Calculated properties

Q: What does HISS give for a Ga vacancy near the SiO2/GaN(1-100) interface (4.3 Å from the interface 2 plane, in GaN, coordinated to 4 N) (remark: one site in one model; the defect moves or rebonds away from this site; not converged with the cell's size; the same calculation in HSE06 missed its lab check)?
A: The defect transition level (+4/+3) above EV of GaN is 0.41 eV and the defect transition level (+3/0) above EV of GaN is 1.16 eV.

Q: What does TASK give for V_O near the Al2SiO5/GaN(0001) interface (at 3.3 Å from interface 2 into amorphous Al2SiO5 (GaN (000-1), N face, against Al2SiO5), site bonded to 1 Al plus 1 Si) (remark: one site in one model; a metastable level in HSE06; a nearby site is lower; a lower state of another sort isn't counted; includes a wider rearrangement of the stack; a lower structure may be missing; the same calculation in HSE06 missed its lab check)?
A: The defect transition level (+2/+1) above EV of GaN is 2.92 eV.

Task: estimate the TASK result for a near-interface H interstitial at HfO2 on GaN(0001) (1.1 Å into the amorphous HfO2 from interface 1, the Ga face, (0001), of GaN against HfO2, bonded to 1 O at charge +1, bonded to 1 Ga + 1 Hf at charge -1) (remark: one site in one model; a metastable level in HSE06; the H stays a proton, with its electrons on the stack's own atoms; its depth differs with its charge; the same calculation in HSE06 missed its lab check).
Answer: defect transition level (0/-1) above EV of GaN 0.83 eV

Task: estimate the DFT-r2SCAN result for an N vacancy plus F close to the interface between Si3N4 and a polar face of GaN (Si3N4/GaN interface 2, nitrogen-polar (000-1) orientation of the GaN, 6.0 Å into the GaN) (remark: one site in one model; the same calculation in HSE06 missed its lab check).
Answer: defect transition level (+2/0) above EV of GaN 2.02 eV

Q: What does DFT-r2SCAN give for C on N's site with added H near the interface of Al2O3 on GaN(0001) (Al2O3/GaN interface 1, gallium-polar (0001) orientation of the GaN, 1.5 Å into the GaN) (remark: one site in one model; a metastable level in HSE06; its depth differs with its charge; the same calculation in HSE06 missed its lab check)?
A: The defect transition level (+1/0) above EV of GaN is 0.03 eV.